First-principles data

orthorhombic YGe2 in Cmcm; DFT-r2SCAN; 400–700 nm absorption cross section per volume of a sphere in water in the small-particle limit 18 μm²/μm³; 700–1350 nm absorption cross section per volume of a sphere in water in the small-particle limit 5.9 μm²/μm³
orthorhombic BiPt2Pd in Imma; DFT-r2SCAN; 400–700 nm absorption cross section per volume of a sphere in water in the small-particle limit 11 μm²/μm³; 700–1350 nm absorption cross section per volume of a sphere in water in the small-particle limit 3.4 μm²/μm³
tetragonal NiBa2O4 in I4/mmm; r2SCAN+U; 400–700 nm absorption cross section per volume of a sphere in water in the small-particle limit 21 μm²/μm³; 700–1350 nm absorption cross section per volume of a sphere in water in the small-particle limit 15 μm²/μm³
AuCu3-type Sn3Yb; DFT-r2SCAN; 400–700 nm absorption cross section per volume of a sphere in water in the small-particle limit 9.2 μm²/μm³; 700–1350 nm absorption cross section per volume of a sphere in water in the small-particle limit 1.8 μm²/μm³
orthorhombic Pt3Ca2 in Cmce; DFT-r2SCAN; 400–700 nm absorption cross section per volume of a sphere in water in the small-particle limit 15 μm²/μm³; 700–1350 nm absorption cross section per volume of a sphere in water in the small-particle limit 4.9 μm²/μm³
tetragonal Pt4Pd4Mn in I4/mmm; DFT-r2SCAN; 400–700 nm absorption cross section per volume of a sphere in water in the small-particle limit 14 μm²/μm³; 700–1350 nm absorption cross section per volume of a sphere in water in the small-particle limit 3.3 μm²/μm³
Mg8IrGa2 in C2/m; DFT-r2SCAN; 400–700 nm absorption cross section per volume of a sphere in water in the small-particle limit 12 μm²/μm³; 700–1350 nm absorption cross section per volume of a sphere in water in the small-particle limit 4.4 μm²/μm³
monoclinic Sn2IrSr in P21/m; DFT-r2SCAN; 400–700 nm absorption cross section per volume of a sphere in water in the small-particle limit 23 μm²/μm³; 700–1350 nm absorption cross section per volume of a sphere in water in the small-particle limit 8.5 μm²/μm³
tetragonal Al9Cu2Sr in I41/amd; DFT-r2SCAN; 400–700 nm absorption cross section per volume of a sphere in water in the small-particle limit 8.6 μm²/μm³; 700–1350 nm absorption cross section per volume of a sphere in water in the small-particle limit 1.9 μm²/μm³
Pt14CuGe in Cmmm; DFT-r2SCAN; 400–700 nm absorption cross section per volume of a sphere in water in the small-particle limit 14 μm²/μm³; 700–1350 nm absorption cross section per volume of a sphere in water in the small-particle limit 2.2 μm²/μm³
cubic ZnAu2Y in Fm-3m; DFT-r2SCAN; 400–700 nm absorption cross section per volume of a sphere in water in the small-particle limit 35 μm²/μm³; 700–1350 nm absorption cross section per volume of a sphere in water in the small-particle limit 2.3 μm²/μm³
cubic GaPtNiHf in F-43m; DFT-r2SCAN; 400–700 nm absorption cross section per volume of a sphere in water in the small-particle limit 15 μm²/μm³; 700–1350 nm absorption cross section per volume of a sphere in water in the small-particle limit 8.6 μm²/μm³